Computed values

With harmonic transition-state theory on rev-vdW-DF2, we obtain for the loss of one H atom from adsorbed MoO2(C2H5)Br to the Mo(110) surface, leaving MoO2(C2H4)Br* and H* (remark: this method missed its lab check on barriers) a log10 of the forward rate constant in s⁻¹ (200 °C) of 8.0, a log10 of the forward rate constant in s⁻¹ (300 °C) of 8.8, a log10 of the forward rate constant in s⁻¹ (400 °C) of 9.4 and a log10 of the backward rate constant in s⁻¹ (300 °C, per site at unit coverages) of 2.7.

Calculations on the elementary step Si2H6_ad → 2 SiH3_ad on Ru(0001) with an O precoverage of 5.9 × 10¹⁴ atoms/cm² (1.02 nm² cell) with harmonic transition-state theory on RPBE//rev-vdW-DF2 (remark: an adsorbate has partly split; it may split as it lands) yield a log10 of the forward rate constant in s⁻¹ (200 °C) of 7.4, a log10 of the forward rate constant in s⁻¹ (300 °C) of 8.4 and a log10 of the forward rate constant in s⁻¹ (400 °C) of 9.1.

Calculations on the reaction NH3* + Cl* → NH2* + HCl* on Mo/Si-terminated tetragonal MoSi2(110) with harmonic transition-state theory on rev-vdW-DF2 (remark: this method missed its lab check on barriers) yield a log10 of the forward rate constant in s⁻¹ (200 °C, per site at unit coverages) of -3.0, a log10 of the forward rate constant in s⁻¹ (300 °C, per site at unit coverages) of -0.5, a log10 of the forward rate constant in s⁻¹ (400 °C, per site at unit coverages) of 1.3 and a log10 of the backward rate constant in s⁻¹ (300 °C, per site at unit coverages) of 10.1.

With harmonic transition-state theory on rev-vdW-DF2, we obtain for the reaction MoCp2(NH)* → MoCp(NH)* + (Cp)* on Mo/N-terminated β-Mo2N(001) (remark: this method missed its lab check on barriers; the program warned about an electronic state; the barrier may be far too high, as the path may not begin at the reactant's lowest pose) a log10 of the forward rate constant in s⁻¹ (200 °C) of 7.3, a log10 of the forward rate constant in s⁻¹ (300 °C) of 8.5 and a log10 of the forward rate constant in s⁻¹ (400 °C) of 9.4.

With harmonic transition-state theory on rev-vdW-DF2, we obtain for the reaction Rh(acac)(CO)2* → Rh(CO)2* + acac* on Rh(111) precovered with 1.3 acac per nm² (1.57 nm² cell, acac: acetylacetonate) (remark: this method missed its lab check on clean surfaces' barriers; may be too fast, as any rise to the separated fragments isn't counted) a log10 of the forward rate constant in s⁻¹ (200 °C) of 1.9, a log10 of the forward rate constant in s⁻¹ (300 °C) of 4.1, a log10 of the forward rate constant in s⁻¹ (400 °C) of 5.6 and a log10 of the reaction probability per collision from the gas (300 °C, if the layer doesn't block it) of 0.0.

With harmonic transition-state theory on optB88-vdW//rev-vdW-DF2, we obtain for CCHCHCCHC* dissociation into CCHCHC* and CHC* on Co(0001) (remark: the same calculation in rev-vdW-DF2 missed its lab check on barriers; the saddle has no imaginary mode on a rigid slab; the barrier may be too low, as DFT didn't follow the whole path) a log10 of the forward rate constant in s⁻¹ (200 °C) of 3.2, a log10 of the forward rate constant in s⁻¹ (300 °C) of 5.0, a log10 of the forward rate constant in s⁻¹ (400 °C) of 6.3 and a log10 of the backward rate constant in s⁻¹ (300 °C, per site at unit coverages) of 4.4.

With harmonic transition-state theory on optB88-vdW//rev-vdW-DF2, we obtain for CN* → C* + N* on Al/Ni-terminated NiAl(110) (remark: the same calculation in rev-vdW-DF2 missed its lab check on barriers) a log10 of the forward rate constant in s⁻¹ (200 °C) of -7.0, a log10 of the forward rate constant in s⁻¹ (300 °C) of -3.6, a log10 of the forward rate constant in s⁻¹ (400 °C) of -1.2 and a log10 of the backward rate constant in s⁻¹ (300 °C, per site at unit coverages) of -2.0.

Calculations on the reaction HI* + O* → OH* + I* on Al-terminated γ-TiAl(110) with harmonic transition-state theory on r2SCAN+rVV10//rev-vdW-DF2 (remark: the same calculation in rev-vdW-DF2 missed its lab check on barriers; the slab's lower magnetic state isn't used) yield a log10 of the forward rate constant in s⁻¹ (200 °C, per site at unit coverages) of 11.2, a log10 of the forward rate constant in s⁻¹ (300 °C, per site at unit coverages) of 11.4 and a log10 of the forward rate constant in s⁻¹ (400 °C, per site at unit coverages) of 11.4.

Calculations on CHC(ads) → CH(ads) + C(ads) on θ-CuAl2(001) with Al termination with harmonic transition-state theory on RPBE//rev-vdW-DF2 (remark: the surface itself rearranges) yield a log10 of the forward rate constant in s⁻¹ (200 °C) of 3.5, a log10 of the forward rate constant in s⁻¹ (300 °C) of 5.2 and a log10 of the forward rate constant in s⁻¹ (400 °C) of 6.4.

With harmonic transition-state theory on optB88-vdW//rev-vdW-DF2, we obtain for SiF3CH3* dissociation into CH3* and SiF3* on Ir(111) (remark: the same calculation in rev-vdW-DF2 missed its lab check on barriers; a much lower path may exist; DFT didn't follow the whole path) a log10 of the forward rate constant in s⁻¹ (200 °C) of -1.5, a log10 of the forward rate constant in s⁻¹ (300 °C) of 0.8, a log10 of the forward rate constant in s⁻¹ (400 °C) of 2.3, a log10 of the backward rate constant in s⁻¹ (300 °C, per site at unit coverages) of -5.0 and a log10 of the reaction probability per collision from the gas (300 °C) of -11.5.